RPBE//rev-vdW-DF2 gives the surface reaction SiCl3OCH(CH2N(CH3)2)(CH3)(ads) → SiCl2OCH(CH2N(CH3)2)(CH3)(ads) + Cl(ads) on δ-Ni2Si(100) (Ni termination, b < a < c setting) (remark: it probably has a faster way to split; DFT didn't follow the whole path) an activation energy from the adsorbed reactant of 0.57 eV and a transition-state energy relative to the gas-phase reactant of 0.59 eV.

LAK gives TiNiAs (Pnma) (r2SCAN structure, axes b < a < c) a ballistic conductance per unit area across the (001) plane of 0.331 ×10¹⁵ S/m², a ballistic conductance per unit area across the (100) plane of 0.424 ×10¹⁵ S/m², a ballistic conductance per unit area across the (010) plane of 0.302 ×10¹⁵ S/m², a ballistic conductance per unit area across the (110) plane of 0.330 ×10¹⁵ S/m², a ballistic conductance per unit area across the (101) plane of 0.397 ×10¹⁵ S/m² and a ballistic conductance per unit area across the (011) plane of 0.303 ×10¹⁵ S/m².

RPBE on rescaled r2SCAN geometries predicts that a free-standing (110) slab, 0.41 nm thick, of Ir (Fm-3m) (3 atomic layers, 300 K, current along [1-10]) (remark: not checked against measurements) has a width-normalized ballistic conductance of 8.72 G₀/nm, a ballistic Landauer conductance per cross-sectional area G/A of 1.64 ×10¹⁵ S/m², a bulk-normalized ballistic conductance per area of 0.822 and a σ/σ_bulk (same constant τ) of 0.645.

B2GP-PLYP-D3(BJ)//ωB97X-D3(BJ) predicts that the gas-phase dissociation BCl2(StBu) → BCl(StBu) + Cl (remark: not checked against measurements) has a D_0 of 4.88 eV.

HSE06 on r2SCAN geometries predicts that an O atom (bonded to 3 In and 1 Ga at 1.87 to 2.42 Å) in amorphous InGaZnO4 of low density (4.75 g/cm³) (defect-free, quenched sample 1) (remark: such values missed their lab check; a learned potential made the glass) has a C_Q(¹⁷O) of 5.24 MHz.

r²SCAN gives an O atom (bonded to 3 Ga; 2.77 Å from the defect) at an O vacancy (charge 0; the missing O was bonded to 3 Ga; nearest metals Ga at 1.4 Å, Ga at 1.6 Å, Ga at 2.1 Å, Ga at 3.0 Å and Ga at 3.4 Å) in Ga2O3 in the amorphous phase (remark: such values missed their lab check; a learned potential made the glass) a C_Q(¹⁷O) of 6.63 MHz and an asymmetry ηQ of the quadrupole coupling tensor of 0.48.

HSE06-D3(BJ)//r2SCAN+rVV10 predicts that the reaction Be (adatom) + In (top layer) → Be (top layer) + In (adatom) (incorporation of an adatom) on InN(10-10) clean surface (1.61 nm² cell) (remark: not checked against measurements; a carrier lies partly on the slab's underside; its electronic state is in doubt) has an energy of incorporation, negative when favorable of -1.79 eV.

r2SCAN + transition-state theory gives oxygen vacancy (V_O) in amorphous gallium zinc oxide with Ga:Zn = 5:1 (174-atom sample no. 3) (remark: a learned potential made the glass; not checked against measurements; corrected for the glass's own relaxation) a log D (base 10, D in cm²/s) at 100 °C with EF pinned at the CBM and trapping in the 0 charge state of -21.8, a log D (base 10, D in cm²/s) at 200 °C with EF pinned at the CBM and trapping in the 0 charge state of -17.4, a log D (base 10, D in cm²/s) at 300 °C with EF pinned at the CBM and trapping in the 0 charge state of -14.6 and a log D (base 10, D in cm²/s) at 400 °C with EF pinned at the CBM and trapping in the 0 charge state of -12.6.

r2SCAN+rVV10 predicts that epitaxial Pd strained to the in-plane lattice of Ir(100) (3 monolayers) has a Φ of 5.20 eV, a shortest distance between the first layer and substrate Ir atoms of 2.73 angstrom, a Bader charge per atom in the first layer of 0.01 e, an absolute value of the Hirshfeld-projected spin moment per atom, top layer of 0.00 Bohr magnetons and a d-band center of the top layer relative to the Fermi level of -1.73 eV.

r2SCAN+rVV10 gives the ethanethiol/Cu(111) adsorption system with a bare substrate surface (coverage 1.14 per nm², intact) an adsorbate charge state from Bader charge analysis (net charge, electron gain negative) of 0.08 e and a work function shift upon adsorption of -1.08 eV.

harmonic transition-state theory on rev-vdW-DF2 predicts that the step in which adsorbed C2H4 and adsorbed O react to give adsorbed CH2CH and adsorbed OH on Ru(10-15) (remark: this method missed its lab check on barriers) has a base-10 logarithm of the per-site forward rate constant in s⁻¹ at 200 °C and unit coverages of -3.6, a base-10 logarithm of the per-site forward rate constant in s⁻¹ at 300 °C and unit coverages of -0.7, a base-10 logarithm of the per-site forward rate constant in s⁻¹ at 400 °C and unit coverages of 1.4 and a log10 kb (s⁻¹ per site, unit coverages) at 300 °C of 1.3.

RPBE//rev-vdW-DF2 predicts that SiBrCl3 adsorbed on Si-terminated HfSi(210) (axes b < c < a) (remark: the same calculation in rev-vdW-DF2 missed its lab check) has an E_ads (negative if bound) of 0.10 eV and an E_form using HCl, SiH4, HBr and H2 gases as references of -2.61 eV.